{"compound": "Si wafer with 1×10¹⁸ atoms/cm³ B in the bulk and 1×10²¹ atoms/cm³ P initially in the top 20 nm after a 1250 °C, 0.0015 s drive-in", "method": "VASP (r2SCAN) with the Fermi model", "junction shift due to drive-in [nm]": 10.4, "Rsh [Ω/sq]": 200, "profile abruptness at Xj [nm/decade]": 0.894, "activated dopant concentration at the surface [10¹⁹ cm⁻³]": 33.8}